compound	case	theory	remark	result
amorphous InGaZnO_x (In/Ga/Zn molar ratio 10/1/1)	In atom (bonded to 5 O; 2.97 Å from the defect) at interstitial H (charge -1; as a hydroxyl; nearest metals In at 2.7 Å, In at 2.8 Å, In at 2.8 Å, In at 3.0 Å and In at 3.0 Å)	DFT (r2SCAN)	such values missed their lab check, which had only other elements; a learned potential made the glass; metals trap two of the electrons, and in HSE06 such forms are almost never as stable as charge +1; includes a lasting rearrangement of the glass	indium-115 quadrupolar coupling C_Q 199 MHz; EFG asymmetry parameter η 0.35
amorphous InZnO_x (In/Zn = 5/1)	In atom (neighbours O at 2.15, 2.23, 2.33, 2.34, 2.51 and 2.56 Å; H at 1.73 Å; nearest metal Zn at 3.29 Å; 1.73 Å from the defect) at an O vacancy with one H 2.8 Å away (charge -1; as H on metal; the missing O was bonded to 3 In; the metals nearest to the vacant site are In at 1.5 Å, In at 1.9 Å, In at 2.3 Å, In at 2.8 Å and In at 3.4 Å)	LAK on r2SCAN geometries	such values missed their lab check, which had only other elements; a learned potential made the glass; metals trap two of the electrons, and in HSE06 such forms are almost never as stable as charge +1	indium-115 quadrupolar coupling C_Q -425 MHz; EFG asymmetry parameter η 0.28
amorphous InGaZnO_x (In/Ga/Zn molar ratio 4/1/1)	In atom (bonded to 5 O at 2.06 to 2.20 Å), non-defective cell, melt-quench realization 6	HSE06 on r2SCAN geometries	such values missed their lab check, which had only other elements; a learned potential made the glass; the sign means little, as η is near 1	indium-115 quadrupolar coupling C_Q 87 MHz
amorphous InGaZnO_x (In/Ga/Zn molar ratio 2/1/2)	In atom (bonded to 5 O; 3.92 Å from the defect) at an O vacancy holding one H (charge +1; as H on metal; the missing O was bonded to 2 In and 1 Zn; nearest metals In at 2.1 Å, Zn at 2.5 Å, Zn at 2.6 Å, In at 2.7 Å and Zn at 3.2 Å)	DFT (r2SCAN)	such values missed their lab check, which had only other elements; a learned potential made the glass	indium-115 quadrupolar coupling C_Q 268 MHz; EFG asymmetry parameter η 0.42
amorphous In-Ga-Zn oxide (In:Ga:Zn = 2:3:1)	In atom (neighbours O at 2.07, 2.19, 2.24, 2.29, 2.48 and 2.63 Å; H at 1.91 Å; nearest metal Ga at 3.20 Å; 1.91 Å from the defect) at an O vacancy holding one H (charge +1; as H on metal; the missing O was bonded to 3 In and 1 Ga; nearest metals In at 2.3 Å, In at 2.4 Å, Ga at 2.4 Å, In at 2.5 Å and Ga at 2.8 Å)	LAK on r2SCAN geometries	such values missed their lab check, which had only other elements; a learned potential made the glass; the sign means little, as η is near 1	indium-115 quadrupolar coupling C_Q -208 MHz; EFG asymmetry parameter η 0.93
amorphous InGaZnO_x (In/Ga/Zn molar ratio 3/2/1)	In atom (bonded to 6 O; 2.65 Å from the defect) at an O vacancy (charge +2; the missing O was bonded to 1 In, 1 Ga and 2 Zn; nearest metals Ga at 2.3 Å, Zn at 2.3 Å, Zn at 2.5 Å, In at 2.6 Å and Zn at 3.1 Å)	HSE06 on r2SCAN geometries	such values missed their lab check, which had only other elements; a learned potential made the glass	indium-115 quadrupolar coupling C_Q -220 MHz
amorphous InGaZnO_x (In/Ga/Zn molar ratio 2/1/3)	In atom (bonded to 5 O; 3.08 Å from the defect) (the lower in coupling of 2 such) at an O vacancy with one H 3.6 Å away (charge -1; as H on metal; the missing O was bonded to 1 In, 2 Ga and 1 Zn; the metals nearest to the vacant site are Ga at 1.3 Å, In at 1.7 Å, Zn at 2.7 Å, Ga at 3.1 Å and Zn at 3.3 Å)	HSE06 on r2SCAN geometries	such values missed their lab check, which had only other elements; a learned potential made the glass; metals trap two of the electrons, and in HSE06 such forms are almost never as stable as charge +1	indium-115 quadrupolar coupling C_Q -276 MHz
amorphous InZnO_x (In/Zn = 2/1)	In atom (bonded to 6 O; 3.95 Å from the defect) at an O vacancy holding one H (charge +1; as H on metal; the missing O was bonded to 3 In; nearest metals In at 2.0 Å, In at 2.3 Å, In at 2.4 Å, In at 3.1 Å and In at 3.2 Å)	DFT (r2SCAN)	such values missed their lab check, which had only other elements; a learned potential made the glass; the structure isn't a minimum in HSE06	indium-115 quadrupolar coupling C_Q -155 MHz; EFG asymmetry parameter η 0.86